Calculated properties

Compound & Symmetry & System & Theory & Remark & Result \\
\hline
titanium niobium molybdenum nitride (Ti2NbMoN2) & P4mm & - & WC & doubtful: it includes the strain energy of another functional's geometry & energy of mixing from TiMoN and TiNbN in the P4/nmm structure 36.76 meV/atom \\
HfZr3Au2 intermetallic & P4mm & - & PET-OMAD-S (machine-learned potential) & without LO-TO splitting & highest zone-center phonon frequency 200 cm-1 \\
barium gold germanide (BaAuGe) & P-6m2 & - & HSE06 hybrid DFT & doubtful: it includes the strain energy of another functional's geometry & formation energy -0.6 eV/atom \\
In2Si4O11 & P-1 & - & DFT-LDA & doubtful & hole mass (harmonic mean over directions) 5.905 m_e \\
zirconium tin platinum sulfide (Zr2SnPtS8) & P3m1 & lattice fixed to that of Ti2SnPtS8 & rVV10 & without LO-TO splitting & highest zone-center phonon frequency 363 cm-1 \\
BeCu2GeTe4 & I-42m & - & r2SCAN meta-GGA & - & volume 26 Å³/atom \\
lanthanum cobalt hydride (LaCoH6) & R-3m & ε_biax = -1.5% in the (0001) plane & DFT-LDA & - & energy relative to the unstrained cell 2.066 meV/atom; mean in-plane stress, positive in tension -2.862 GPa \\
HgZnSn2Bi4 intermetallic & I-4 & - & HSEsol & - & computed band gap 0.0 eV \\
PdNiSn4 & P4/mmm & - & MACE-MPA-0 (machine-learned potential) & - & bulk modulus 76 GPa \\
In3GaAlAs2Sb3 & Cm & - & DFT (PBEsol) & - & volume 29 Å³/atom \\
ScAsSSe3 & P1 & - & r2SCAN0 & - & volume 27 Å³/atom \\
SrO2 (strontium dioxide) & Cmcm & ε_biax = +2% in the (001) plane & DFT (PBEsol) & - & static dielectric constant 7 \\